ωB97X-D3(BJ) predicts that the gas-phase ligand exchange Mo(allyl)Cp(CO)2 + SiH(CH3)3 = MoHCp(CO)2 + Si(CH2CHCH2)(CH3)3 has a reaction entropy at 298 K and 1 bar of 44.1 J/(mol K) and a zero-point contribution to the reaction enthalpy of -7.3 kJ/mol. RPBE-D3(0) on r2SCAN+rVV10 geometries gives one H atom on free-standing single-layer 1H-MoS2 with an opposite-face S divacancy of minimal separation (remark: r2SCAN+rVV10 missed the one such barrier measured; partly strain, at r2SCAN+rVV10's lattice constant) an energy relative to the free atom (at the transition state for passing through) of -2.21 eV, an energy relative to ½ H2 (at the transition state for passing through) of 0.07 eV and an energy relative to an adatom on the pristine sheet (at the transition state for passing through) of -1.53 eV. DD-PBE0 on HSE06 geometries predicts that La on Zr's site next to interstitial H in HfZrO4 (space group Pc) (polar orthorhombic phase, Hf and Zr in alternate (001) planes, charge -1, spin 1/2, about C1 symmetry, nucleus: O with 2 Zr at 2.02 to 2.24 Å, 1 Hf at 2.09 Å and 1 H at 2.12 Å, 2.24 Å from the atom with the most spin) (remark: this charge is never the stable one) has an isotropic ¹⁷O hyperfine coupling a of -7.07 MHz, an axial ¹⁷O hyperfine coupling b (A∥ = a + 2b) of -2.65 MHz, a quadrupole coupling eQVzz/h of ¹⁷O of 1.89 MHz and a net spin on the atom (in its Voronoi cell) of 0.049 electrons. HISS gives interstitial H near the interface of ZrO2/SiO2 on Si(001) (4.9 Å into the amorphous ZrO2 from interface 2, the first interface of SiO2 with ZrO2, bonded to 1 O at charge +1, bonded to 3 Zr at charge -1, Fermi level at the VBM of Si, against H2 molecules) (remark: one site in one model; not checked against measurements) a formation energy (charge +1) of 0.02 eV and a formation energy (charge -1) of 0.91 eV. PBEsol ΔSCF on r2SCAN+rVV10 geometries predicts that an N atom (in C2H6N; bonded to 2 C, and to 3 Ta of the surface) of reacted SiMe2(NMe2)2 (split into C4H12NSi (on Ta) and C2H6N (on Ta)) on bare θ-TaN(0001), ending in Ta (coverage 1.12 × 10¹⁴ cm⁻²) (remark: its lab check passed, but had no case like this; the surface is metastable, as it has a lower form; other products may be lower) has a core-level N 1s binding energy (from the Fermi level, calibrated to one measured line) of 399.62 eV and a core-level N 1s binding-energy shift (relative to the substrate's own line) of 1.40 eV. r2SCAN + transition-state theory with a kT/h prefactor predicts that a Si dangling-bond trap with three C back-bonds near the nitridated SiO2/4H-SiC interface on the polar faces (0.7 Å into the 4H-SiC from interface 1, the Si face, (0001), of 4H-SiC against nitrided SiO2, total charge 0, reaction: Si-H → H in one of that atom's back bonds) (remark: one path at one site in one model; the same calculation in HSE06 missed its lab check) has a log10 of the zero-point-corrected forward rate per second (at 125 °C) of -28.5 and a log10 of the zero-point-corrected forward rate per second (at 400 °C) of -11.4. r2SCAN meta-GGA gives the 17 O atoms (those within 4 Å of the defect) at an O vacancy with one H 2.3 Å away (charge -1; as H on metal; the missing O was bonded to 1 In and 2 Zn; the metals nearest to the vacant site are Zn at 1.5 Å, Zn at 1.6 Å, In at 1.8 Å, In at 3.0 Å and In at 3.7 Å) in amorphous In-Zn oxide (In:Zn = 5:1) (remark: not checked against measurements; a learned potential made the glass; it may ionize in a larger cell; metals trap two of the electrons, and in HSE06 such forms are almost never as stable as charge +1; without the cell's charged background, about 0.2 eV higher per unit of positive charge) a mean initial-state O 1s binding-energy shift (relative to the same atoms without the defect) of -0.12 eV. r2SCAN+rVV10 predicts that gadolinium and fluorine co-doped monoclinic Hf0.5Zr0.5O2 (P21/c) with cation-site and anion-site dopant fractions of 12.5% and 6.25% respectively (cell and ions relaxed to zero stress, single Hf14Zr14Gd4O60F4 SQS cell) has a mean Bader charge of Gd of 2.21 e, a mean Bader charge of Hf of 2.72 e, a mean Bader charge of Zr of 2.68 e, a mean Bader charge of O of -1.36 e and a mean Bader charge of F of -0.81 e. HSE06 ΔSCF on r2SCAN geometries gives Zr on Al's site next to a vacancy of Al in wurtzite AlN (space group P63mc) (charge -2, atom: N with 2 Al at 1.80 Å and 1 Zr at 1.93 Å, 1.9 Å from the defect) (remark: such values missed their lab check) a core-level N 1s binding-energy shift (relative to the perfect crystal) of -2.08 eV. r2SCAN on HSE06 geometries gives Hf on Zr's site next to Ta on Zr's site in monoclinic ZrO2 (space group P21/c) (charge 0, spin 1/2, about C1 symmetry, nucleus: O with 1 Ta at 2.12 Å, 1 Hf at 2.16 Å and 2 Zr at 2.26 to 2.28 Å, 2.12 Å from the atom with the most spin) a quadrupole coupling eQVzz/h of ¹⁷O of 1.12 MHz and a net spin on the atom (in its Voronoi cell) of 0.028 electrons. HSE06 ΔSCF on r2SCAN+rVV10 geometries gives a C atom (in C4H11HfO3; bonded to 2 H, O and C; one of 2 alike) of the adsorbed product of the step O-Hf(OEt)3* + H2O → O-Hf(OH)(OEt)2* + EtOH (earlier: Hf(OEt)4 monomer binds at O-H and loses OEt as EtOH) on α-cristobalite SiO2(101) with 4.9 Q³ silanols/nm² (coverage 0.61 × 10¹⁴ cm⁻²) (remark: not checked against measurements; the product may have lower forms) a core-level C 1s binding-energy shift (relative to C bonded to 2 H, O and C in gaseous Hf(OEt)4) of -0.09 eV. r2SCAN+rVV10 predicts that a shorted capacitor of monoclinic (P21/c) Hf0.5Zr0.5O2 (001) between Ta-ended TaN(111) electrodes (8 cation planes thick, ordered alloy, clamped to the polar phase's lattice, twofold axis a along the polar phase's long axis, rock-salt TaN strained to fit the film, abrupt single-domain model, at the wider of its two interfaces) (remark: not checked against measurements; the film reconstructed here) has an areal density of contacts from the film's O to the electrode's Ta of 18.9 per nm², a shortest length of contacts from the film's O to the electrode's Ta of 2.06 Å, a mean length of contacts from the film's O to the electrode's Ta of 2.21 Å, an areal density of contacts from the film's Hf to the electrode's Ta of 15.1 per nm², a shortest length of contacts from the film's Hf to the electrode's Ta of 2.80 Å and a mean length of contacts from the film's Hf to the electrode's Ta of 3.28 Å. HSE06 on r2SCAN+rVV10 geometries predicts that an SnS-type monolayer of PbSnSSe (Sn and Se above, Pb and S below) (uniform polarization reversal at fixed lattice) (remark: not checked against measurements; not at this method's own saddle) has a switching barrier of 4.84 meV per 4-atom cell. r2SCAN on r2SCAN+rVV10 geometries predicts that an O atom (in C2H5O; bonded to C, and to Si of the surface) of reacted EtOH (split into C2H5O (on Si) and H (on C)) on 4H-SiC slab with a bare (11-20) face (coverage 0.93 × 10¹⁴ cm⁻²) (remark: other products may be lower) has a Bader charge of O (ground state) of -1.40 e, a Bader charge of O (with the core hole, counting its charge) of -0.81 e and an adsorbate's gain of Bader electrons with the core hole (which overstates the charge transfer) of 0.20. RPBE//rev-vdW-DF2 predicts that the reaction 3 Hf(N(CH3)2)4(g) + SiCl4(g) → Hf2Si(s) + HfCl4(g) + 12 CH3NCH2(g) + 6 H2(g) (remark: this method missed its lab check, putting depositions too far uphill) has an electronic reaction energy of 12.28 eV, a reaction free energy with each gas at 1 bar (200 °C) of 0.12 eV, a reaction free energy with each gas at 1 bar (300 °C) of -1.99 eV and a reaction free energy with each gas at 1 bar (400 °C) of -4.11 eV. LAK ΔSCF on r2SCAN geometries predicts that an O atom (of a hydroxyl; neighbours Zn at 2.02 Å (which has 4 O), Zn at 2.06 Å (5 O), Zn at 2.06 Å (4 O); H at 0.975 Å; 0.97 Å from the defect) at interstitial H (charge +1; as a hydroxyl; nearest metals Zn at 2.4 Å, Zn at 2.4 Å, Zn at 2.5 Å, Zn at 2.6 Å and Zn at 2.8 Å) in amorphous Ga-Zn oxide (Ga:Zn = 1:5) (remark: a learned potential made the glass; includes a lasting rearrangement of the glass; without the cell's charged background, about 0.2 eV higher per unit of positive charge) has a core-level O 1s binding-energy shift (relative to its element's mean in the defect-free film) of 1.75 eV. HSE06 hybrid DFT predicts that Ga on Si's site next to Sn on Si's site in diamond cubic Si (space group Fd-3m) (in its lowest form at each charge) (remark: the pair may not be bound) has a change in formation energy at a hydrostatic volume change of -1.5% (charge -1, Fermi level at the valence band top) of 134 meV, a change in formation energy at a hydrostatic volume change of +1.5% (charge -1, Fermi level at the valence band top) of -132 meV, a change in formation energy at -2% biaxial strain in the (001) plane in the most favourable orientation (charge -1, Fermi level at the valence band top) of 125 meV, a change in formation energy at +2% biaxial strain in the (001) plane in the most favourable orientation (charge -1, Fermi level at the valence band top) of -394 meV, a change in formation energy at -1% strain under uniaxial stress along [110] in the most favourable orientation (charge -1, Fermi level at the valence band top) of -24 meV and a change in formation energy at +1% strain under uniaxial stress along [110] in the most favourable orientation (charge -1, Fermi level at the valence band top) of -94 meV. ωB97X-D3(BJ) predicts that the reactant complex of the gas-phase insertion IrCl3 + SiCl2 → Ir(SiCl3)Cl2 (triplet) has an entropy at 298 K and 1 bar relative to the separated reactants of -168.8 J/(mol K), a total Hirshfeld charge on the first reactant's atoms of -0.32 e and a net spin population on the first reactant's atoms of 1.89. TASK on r2SCAN geometries predicts that niobium-doped P6₃mc ZnO with 1.39% substitution on the zinc sublattice (5.9×10²⁰ dopant atoms/cm³) (neutral-dopant supercell, cell held at the pristine r2SCAN lattice, mirror-only site symmetry, spin-orbit coupling omitted) (remark: not checked against measurements; another form is close in energy, and other methods may prefer it) has a share of the conduction band edge on Nb of 0.6 % and a spin splitting of the conduction band edge (minority minus majority) of 0.022 eV. HISS gives a near-interfacial silicon vacancy in a SiO2/Si0.75Ge0.25 heterostructure ((001) orientation, Si0.75Ge0.25 strained in plane to match silicon) (2.2 Å into Si0.75Ge0.25 from interface 1, local environment 1 Ge + 3 Si) (remark: one site in one model; one charge is only metastable; includes a wider rearrangement of the stack; the carrier is trapped on other atoms nearby; its rebonding leaves an atom further out short of a bond; not converged with the cell's size; the same calculation in HSE06 missed its lab check) a transition level above valence band of Si0.75Ge0.25 (-1/-2) of 1.23 eV. r2SCAN on r2SCAN+rVV10 geometries predicts that a C atom (bonded to 3 H and C; one of 2 alike) of intact adsorbed acetylacetone (enol) on fluorinated wurtzite ZnO(10-10) with 11.9 F per nm² (coverage 0.75 × 10¹⁴ cm⁻²) (remark: the surface is metastable, as it has a lower form; at best metastable, as a reacted form is lower; a bond of the surface opens) has a Bader charge of C (ground state) of 0.00 e, a Bader charge of C (with the core hole, counting its charge) of -1.15 e, an adsorbate's gain of Bader electrons with the core hole (which overstates the charge transfer) of 0.10 and a range of the initial-state C 1s shifts over the like atoms (highest less lowest) of 0.31 eV. r2SCAN+rVV10//rev-vdW-DF2 gives the reaction RhCl(CO)2* + H* → Rh(CO)2* + HCl* on Al/Rh-terminated RhAl(110) precovered with 11.9 H per nm² (surface cell area 1.01 nm²) (remark: the same calculation in rev-vdW-DF2 missed its lab check on clean surfaces' barriers; the clean surface's value is doubtful) an energy of the transition state less that on the clean surface, both relative to the gas of 0.32 eV. HSE06//r2SCAN+rVV10 gives fluorinated m-HfO2(001) (7.6 bridging F nm⁻²) after exchange of 1.9 O nm⁻² for 2 F apiece (1.05 nm² surface cell) (remark: a rebuilt layer, which a real surface needn't reach; the starting surface has a lower form) a highest occupied level of the slab's upper half (relative to vacuum) of -9.61 eV and a lowest unoccupied level of the slab's upper half (relative to vacuum) of -3.55 eV. r2SCAN meta-GGA predicts that an In atom (with a share of the trapped electrons; neighbours O at 2.18, 2.23, 2.25, 2.26 and 2.34 Å; nearest metal In at 2.78 Å; 1.97 Å from the defect) at an O vacancy with one H 2.3 Å away (charge -1; as H on metal; the missing O was bonded to 3 In; the metals nearest to the vacant site are In at 1.3 Å, In at 2.0 Å, In at 2.5 Å, In at 3.7 Å and In at 3.8 Å) in non-crystalline In-Ga oxide of metal composition In:Ga = 3:1 (remark: not checked against measurements; a learned potential made the glass; the structure isn't a minimum in HSE06; it may ionize in a larger cell; metals trap two of the electrons, and in HSE06 such forms are almost never as stable as charge +1; without the cell's charged background, about 0.2 eV higher per unit of positive charge; with the core hole its sign may differ) has an initial-state In 1s binding-energy shift (relative to its element's mean in the defect-free film) of 0.22 eV and an initial-state In 1s binding-energy shift (relative to the same atom without the defect) of 0.38 eV.